Simulation summary

crystal, system, theory, remark, result
hydroxylated monoclinic ZrO₂(1̄11) with 4.5 bridging OH nm⁻², "reaction O-H* + SiMe2(NMe2)2 → O-SiMe2(NMe2)* + HNMe2 (SiMe2(NMe2)2 = bis(dimethylamino)dimethylsilane), in-plane cell area 1.33 nm²", ωB97M-V//r2SCAN+rVV10, not checked against measurements, "reaction energy before product desorption, relative to the separated reactants -2.09 eV; ΔEr for non-interacting reactants going to non-interacting products -1.60 eV; desorption energy of the gaseous by-product 0.48 eV"
reaction CHCCHCCCH* + O* → CHCCCHCC* + OH* on the Ru(101̄1) surface, -, rev-vdW-DF2, not checked against measurements, reaction energy at infinite separation of the adsorbed species 0.53 eV
the reaction SiBrCH3* → CH3* + SiBr* on Si-terminated Mo3Si(110), -, r2SCAN+rVV10//rev-vdW-DF2, not checked against measurements, reaction energy at infinite separation of the adsorbed species 0.29 eV
clean Si(001)-2×1, "reaction Si2Cl6(g) → SiCl3* + SiCl3* (dissociative adsorption; the two halves go to the two atoms of one dimer) at whichever two nearby dimer atoms give the lowest path (bare Si and bare Si), 2.36 nm² cell", rev-vdW-DF2//r2SCAN+rVV10, not checked against measurements, "reaction energy ΔE, separated reactants → product -2.72 eV"